crystal & system & functional & remark & result \\
\hline
4H-silicon carbide & Ta interstitial (Ta$_\text{i}$), 4H polytype, charge +1, atom: C with 3 Si at 1.81 to 1.90 Å and 1 Ta at 2.12 Å, 2.1 Å from the defect & DFT-r2SCAN & - & Bader charge of C (ground state) -2.45 e; change in the Bader charge of C (from the perfect crystal) 0.28 e \\
bare monoclinic-phase HfO$_2$ ($\bar{1}$11) substrate & C atom (in C4F5; bonded to 2 C and F) of reacted hexafluorobutadiene (split into C4F5 (on Hf and O) and F (on Hf)), 0.76 nm⁻² coverage & r2SCAN on r2SCAN+rVV10 geometries & other products may be lower & Bader charge of C (ground state) 0.42 e \\
MgO with a hydroxylated (111) face carrying bridging OH at an areal density of 13.1 nm⁻² & C atom (in C5H5Mg; bonded to H, 2 C and Mg; one of 5 alike) of the adsorbed product of the step O-H* + MgCp2 → O-Mg(C5H5)* + CpH, 1.09 nm⁻² coverage & r2SCAN on r2SCAN+rVV10 geometries & the product may have lower forms & Bader charge of C (ground state) -0.19 e; Bader charge of C (with the core hole, counting its charge) -1.28 e; adsorbate's gain of Bader electrons with the core hole (which overstates the charge transfer) 0.09; range of the initial-state C 1s shifts over the like atoms (highest less lowest) 0.07 eV \\
dried amorphous SiO$_2$ surface with strained, exposed Si and a free OH density of 1.4 nm⁻² & C atom (bonded to 2 H, C and S) of intact adsorbed EtSH, 0.69 nm⁻² coverage & r2SCAN on r2SCAN+rVV10 geometries & one small patch, and a learned potential made the glass; the surface is metastable, as it has a lower form; at best metastable, as a reacted form is lower & Bader charge of C (ground state) -0.10 e; Bader charge of C (with the core hole, counting its charge) -1.09 e; adsorbate's gain of Bader electrons with the core hole (which overstates the charge transfer) 0.14 \\
(0001)-oriented β-Si$_3$N$_4$ with surface concentrations of 6.0 × 10¹⁴ NH$_2$/cm² and 6.0 × 10¹⁴ NH/cm² & C atom (in C8H8O2Ru; bonded to 2 H and 2 C; one of 2 alike) of the adsorbed product of the step Ru(chd)(CO)3 → Ru(chd)(CO)2* + CO (chd = 1,3-cyclohexadiene), 0.67 nm⁻² coverage & r2SCAN on r2SCAN+rVV10 geometries & the product may have lower forms & Bader charge of C (ground state) 0.05 e; Bader charge of C (with the core hole, counting its charge) -1.07 e; adsorbate's gain of Bader electrons with the core hole (which overstates the charge transfer) 0.10 \\
bare W(110) surface & C atom (bonded to 3 C and Ru) of intact adsorbed Ru(EtCp)2, 0.88 nm⁻² coverage & r2SCAN on r2SCAN+rVV10 geometries & partly dissociated, with a bond stretched by over 18% & Bader charge of C (ground state) -0.04 e; Bader charge of C (with the core hole, counting its charge) -1.19 e; adsorbate's gain of Bader electrons with the core hole (which overstates the charge transfer) 0.88 \\
bare Cu(100) surface & C atom (bonded to 3 H and C) of intact adsorbed EtOH, 0.99 nm⁻² coverage & r2SCAN on r2SCAN+rVV10 geometries & - & Bader charge of C (ground state) 0.05 e \\
clean NiAl(110) surface & C atom (in a molecule with no bond to the surface; bonded to H, 2 C and Ru; one of 8 alike) of intact adsorbed Ru(EtCp)2, 1.08 nm⁻² coverage & r2SCAN on r2SCAN+rVV10 geometries & - & Bader charge of C (ground state) -0.12 e; range of the initial-state C 1s shifts over the like atoms (highest less lowest) 0.16 eV \\
(2×2)-O/Ru(0001) (0.25 ML, hcp hollow) & C atom (bonded to 3 C) of intact adsorbed Pt(MeCp)Me3, 0.99 nm⁻² coverage & r2SCAN on r2SCAN+rVV10 geometries & partly dissociated, with a bond stretched by over 18% & Bader charge of C (ground state) -0.05 e; Bader charge of C (with the core hole, counting its charge) -1.21 e; adsorbate's gain of Bader electrons with the core hole (which overstates the charge transfer) 0.69 \\
gaseous trimethyl(methylcyclopentadienyl)platinum (Pt(MeCp)Me3) & C atom (bonded to 3 H and Pt; one of 3 alike), isolated gas-phase molecule & r2SCAN on r2SCAN+rVV10 geometries & - & Bader charge of C (ground state) -0.02 e; Bader charge of C (with the core hole, counting its charge) -1.03 e; range of the initial-state C 1s shifts over the like atoms (highest less lowest) 0.06 eV \\
gaseous bis(acetylacetonato)tin (Sn(acac)2) & C atom (bonded to O and 2 C; one of 4 alike), isolated molecule & r2SCAN on r2SCAN+rVV10 geometries & - & Bader charge of C (ground state) 0.80 e; Bader charge of C (with the core hole, counting its charge) -0.32 e; range of the initial-state C 1s shifts over the like atoms (highest less lowest) 0.11 eV \\
germanium-I & substitutional N atom next to a substitutional C atom (N$_\text{Ge}$–C$_\text{Ge}$), at the measured lattice, charge -3, atom: C with 1 N at 1.24 Å and 2 Ge at 2.05 to 2.10 Å, part of the defect & DFT-r2SCAN & - & Bader charge of C (ground state) 0.34 e \\
TiSi$_2$(001) (Strukturbericht C54, clean surface) & C atom (bonded to H and 2 C; one of 2 alike) of intact adsorbed HfCp(NMe2)3, 0.64 nm⁻² coverage & r2SCAN on r2SCAN+rVV10 geometries & the thin slab distorts; the surface is metastable, as it has a lower form; partly dissociated, with a bond stretched by over 18% & Bader charge of C (ground state) -0.06 e; Bader charge of C (with the core hole, counting its charge) -1.23 e; adsorbate's gain of Bader electrons with the core hole (which overstates the charge transfer) 0.64; range of the initial-state C 1s shifts over the like atoms (highest less lowest) 0.05 eV \\
bare amorphous InGaZnO4 & C atom (bonded to 3 H and N; one of 6 alike) of intact adsorbed In(NMe2)3, coverage 0.86 per nm² & r2SCAN on r2SCAN+rVV10 geometries & one small patch, and a learned potential made the glass & Bader charge of C (ground state) 0.36 e; Bader charge of C (with the core hole, counting its charge) -0.78 e; adsorbate's gain of Bader electrons with the core hole (which overstates the charge transfer) 0.16; range of the initial-state C 1s shifts over the like atoms (highest less lowest) 0.69 eV \\
gaseous butanal & C atom (bonded to H, O and C), isolated gas-phase molecule & r2SCAN on r2SCAN+rVV10 geometries & - & Bader charge of C (ground state) 0.99 e; Bader charge of C (with the core hole, counting its charge) 0.01 e \\
bare α-Al2O3(0001) & C atom (bonded to H, O and 2 C; one of 4 alike) of intact adsorbed Ti(OiPr)4, coverage 0.73 per nm² & r2SCAN on r2SCAN+rVV10 geometries & - & Bader charge of C (ground state) 0.49 e; Bader charge of C (with the core hole, counting its charge) -0.59 e; adsorbate's gain of Bader electrons with the core hole (which overstates the charge transfer) 0.15; range of the initial-state C 1s shifts over the like atoms (highest less lowest) 0.47 eV \\
gaseous tetrakis(tert-butoxo)hafnium (Hf(OtBu)4) & C atom (bonded to O and 3 C; one of 4 alike), isolated molecule & r2SCAN on r2SCAN+rVV10 geometries & - & Bader charge of C (ground state) 0.60 e; Bader charge of C (with the core hole, counting its charge) -0.49 e \\
clean TiN(100) surface & C atom (bonded to 3 H and Si; one of 3 alike) of intact adsorbed SiMe3(OEt), 0.86 nm⁻² coverage & r2SCAN on r2SCAN+rVV10 geometries & - & Bader charge of C (ground state) -0.71 e; range of the initial-state C 1s shifts over the like atoms (highest less lowest) 0.09 eV \\
hydroxylated anatase TiO$_2$(001) surface (4.7 terminal OH/nm²) & C atom (in C9H21O6Ti; bonded to 3 H and C; one of 6 alike) of the adsorbed product of the step O-Ti(OiPr)3* + O3 → O-Ti(OiPr)2(OCMe2-OOOH)* (earlier: Ti(OiPr)4 binds at O-H and loses OiPr as iPrOH), 0.78 nm⁻² coverage & r2SCAN on r2SCAN+rVV10 geometries & the real surface's full reconstruction is left out; the product may have lower forms & Bader charge of C (ground state) 0.03 e; Bader charge of C (with the core hole, counting its charge) -1.09 e; adsorbate's gain of Bader electrons with the core hole (which overstates the charge transfer) 0.14; range of the initial-state C 1s shifts over the like atoms (highest less lowest) 0.56 eV \\
bare Mo(110) surface & C atom (in C10H9ClHf; bonded to H, 2 C and Hf; one of 7 alike) of reacted HfCp2Cl2 (split into C10H9ClHf (on Mo), H (on Mo) and Cl (on Mo)), 0.89 nm⁻² coverage & r2SCAN on r2SCAN+rVV10 geometries & other products may be lower & Bader charge of C (ground state) -0.13 e; Bader charge of C (with the core hole, counting its charge) -1.30 e; adsorbate's gain of Bader electrons with the core hole (which overstates the charge transfer) 0.85; range of the initial-state C 1s shifts over the like atoms (highest less lowest) 0.36 eV \\
clean RuAl(110) surface & C atom (in C2H5N; bonded to 2 H and N, and to Ru of the surface) of reacted Ta(NMe2)5 (split into C8H24N4Ta (on Al and Ru), C2H5N (on Al and Ru) and H (on Ru)), 1.00 nm⁻² coverage & r2SCAN on r2SCAN+rVV10 geometries & other products may be lower & Bader charge of C (ground state) 0.32 e; Bader charge of C (with the core hole, counting its charge) -0.73 e; adsorbate's gain of Bader electrons with the core hole (which overstates the charge transfer) 0.84 \\
bare Rh(111) surface & C atom (in C4O4W; bonded to O and W; one of 3 alike) of reacted W(CO)6 (split into C4O4W (on Rh) and 2 × CO (on Rh)), 1.01 nm⁻² coverage & r2SCAN on r2SCAN+rVV10 geometries & other products may be lower & Bader charge of C (ground state) 0.87 e; Bader charge of C (with the core hole, counting its charge) 0.22 e; adsorbate's gain of Bader electrons with the core hole (which overstates the charge transfer) 0.94; range of the initial-state C 1s shifts over the like atoms (highest less lowest) 0.22 eV \\
bare Ir(111) surface & C atom (bonded to 3 H and C) of intact adsorbed acetic acid, 0.98 nm⁻² coverage & r2SCAN on r2SCAN+rVV10 geometries & the hole is probably overscreened in this small cell; a charge-transfer final state, so the main line may lie higher & Bader charge of C (with the core hole, counting its charge) -1.12 e; adsorbate's gain of Bader electrons with the core hole (which overstates the charge transfer) 0.46 \\
gaseous trimethoxyphosphine (P(OMe)3) & C atom (bonded to 3 H and O; one of 3 alike), isolated molecule & r2SCAN on r2SCAN+rVV10 geometries & - & Bader charge of C (ground state) 0.45 e; Bader charge of C (with the core hole, counting its charge) -0.62 e; range of the initial-state C 1s shifts over the like atoms (highest less lowest) 0.18 eV \\